Calculated properties

CaCuO2 in P4/mmm, gap: HSE06, wavelength: 332, period: 91, width: 27, height: 136 by Meep, on r²SCAN+U with the gap of HSE06 -> polarization extinction ratio (PER) of the wire grid at 332 nm 19.8 dB, WGP transmittance at 332 nm 70 %